DFT results

crystal, symmetry, method, remark, electronic density of states near the Fermi level (within about 0.4 eV) [states/eV per atom]
orthorhombic zirconium rhodium arsenide (ZrRhAs), Pnma, rVV10, doubtful, 0.315